compound; system; method; remark; minimum pseudocubic lattice parameter [Å]; bpc (apc ≤ bpc ≤ cpc) [Å]; longest pseudocubic lattice constant [Å]
monoclinic (P21/c) HfO2 with Al on 12.5% of the cation sites and compensating vacancies on 3.12% of the O sites, with the dopants filling adjacent cation planes in turn, normal to the polar phase's a axis; stress-free, Hf28Al4O62 cell; DFT-LDA; not checked against measurements; 5.042; 5.077; 5.163
HfO₂ in the monoclinic P21/c phase with cation-site fractions of 6.25% Al and 3.12% Ce and a compensating O-site vacancy fraction of 1.56%; stress-free, one quasi-random Hf29Al2CeO63 cell; HSE; not checked against measurements; 5.126; 5.155; 5.288